Computed values

Ti2Pt (I4/mmm), Ag substituting for Pt, 1 in 9; OFR2; density of states within about 0.4 eV of the Fermi level: 0.701 states/eV per atom
Ru₃Al₂Ge (P2/m, monoclinic); TM; density of states within about 0.4 eV of the Fermi level: 0.580 states/eV per atom
Zr₂₀AlSn₁₁ (Amm2, orthorhombic); DFT (PBEsol); density of states within about 0.4 eV of the Fermi level: 0.630 states/eV per atom
ZrNbCN (P3m1, trigonal); vdW-DF3-opt2; density of states within about 0.4 eV of the Fermi level: 0.290 states/eV per atom
MgZr₂Ir₃ (P4/mmm, tetragonal), Pt-on-Ir substitution (next to 6 Ir, 4 Mg and 4 Zr), 1/12 substitution; DFT (LDA); density of states within about 0.4 eV of the Fermi level: 0.547 states/eV per atom
6R-TaS₂ (R3m, rhombohedral), Rh-on-Ta substitution (site 1 of 2), 1/8 substitution; rVV10; density of states within about 0.4 eV of the Fermi level: 0.489 states/eV per atom
Au₆Ag₁₅Zn₁₀Ni₂ (P1, triclinic), two widely spaced dopants; DFT (PBEsol); density of states within about 0.4 eV of the Fermi level: 0.344 states/eV per atom
beta-W-type Nb₃In, vanadium-on-In substitution, 25% V-doped; hybrid DFT (HSE06); density of states within about 0.4 eV of the Fermi level: 0.826 states/eV per atom